Calculated properties

When La2Rh5Te3 in P-4m2 is calculated with r²SCAN, the net magnetization is 0.27 Bohr magnetons per atom.
We ran GGA-PBE on Al4CoLa in Pmma and found that its net magnetization is 0.00 Bohr magnetons per atom.
When U4Ir7Be6 in Im-3m is calculated with r²SCAN, the net magnetization is 0.00 Bohr magnetons per atom.
When LaNb6Se8 in R-3 is calculated with GGA-PBE, the net magnetization is 0.00 Bohr magnetons per atom.
When LiRhGe2O6 in C2/c is calculated with r²SCAN, the net magnetization is 0.00 Bohr magnetons per atom.
We ran HSE06+D3 on Bi2I2SeTe in Pmn21 and found that its net magnetization is 0.00 Bohr magnetons per atom.
When BCl3 in P63/m is calculated with optB86b-vdW, the net magnetization is 0.00 Bohr magnetons per atom.
We ran r²SCAN on CaTeO4 in Pbcn and found that its net magnetization is 0.00 Bohr magnetons per atom.
We ran r²SCAN on MnSb5U3 in P63/mcm and found that its net magnetization is 1.34 Bohr magnetons per atom.
We ran r²SCAN+U on VP2O7 in Fdd2 and found that its net magnetization is 0.00 Bohr magnetons per atom.
When Gd4Mg3Co2 in P2/m is calculated with r²SCAN, the net magnetization is 3.23 Bohr magnetons per atom.
We ran GGA-PBE on Cu2SeS4 in C2 and found that its net magnetization is 0.00 Bohr magnetons per atom.
When Fe2P-type O2Ti is calculated with GGA-PBE, the net magnetization is 0.00 Bohr magnetons per atom.
When V4O5F in C2 is calculated with r²SCAN+U, the net magnetization is 0.00 Bohr magnetons per atom.
When LiPoTl in R-3m is calculated with r²SCAN+rVV10, the net magnetization is 0.00 Bohr magnetons per atom.
We ran r²SCAN on Mg3CuAu2Al3 in P-62m and found that its net magnetization is 0.00 Bohr magnetons per atom.
We ran r²SCAN on Al2Co15La2 in R-3m and found that its net magnetization is 1.22 Bohr magnetons per atom.
We ran GGA-PBE on CsZnInF6 in Imma and found that its net magnetization is 0.00 Bohr magnetons per atom.
We ran r²SCANh on Li2O3Si in Cmc21 and found that its net magnetization is 0.00 Bohr magnetons per atom.
We ran GGA-PBE on CrCs3F9Mo in R3m and found that its net magnetization is 0.00 Bohr magnetons per atom.
We ran r²SCAN on Fe3CuN in Pm-3m and found that its net magnetization is 1.60 Bohr magnetons per atom.
When BCa2N5 in R-3m is calculated with GGA-PBE, the net magnetization is 0.00 Bohr magnetons per atom.
When Ca4N3Sr2 in C2/m is calculated with r²SCAN+rVV10, the net magnetization is 0.00 Bohr magnetons per atom.
We ran r²SCAN on Li2Cu2O3 in P4/mmm and found that its net magnetization is 0.00 Bohr magnetons per atom.
When K2NiTe2 in Immm is calculated with r²SCAN+rVV10, the net magnetization is 0.00 Bohr magnetons per atom.
When BNa2O3Rb in Pmmn is calculated with GGA-PBE, the net magnetization is 0.00 Bohr magnetons per atom.
We ran r²SCAN on AgRh3Zn4 in Im-3m and found that its net magnetization is 0.00 Bohr magnetons per atom.
When CrLi2MnO4 in C2/m is calculated with r²SCAN+U, the net magnetization is 0.00 Bohr magnetons per atom.
We ran r²SCAN+U on double perovskite CoLa2O6Ru and found that its net magnetization is 0.00 Bohr magnetons per atom.
We ran r²SCAN+D4 on Se2Ta in P-3m1 and found that its net magnetization is 0.27 Bohr magnetons per atom.
When Li2BeGeO4 in Pc is calculated with r²SCAN, the net magnetization is 0.00 Bohr magnetons per atom.
When EuHgSn in P63mc is calculated with r²SCAN+rVV10, the net magnetization is 2.34 Bohr magnetons per atom.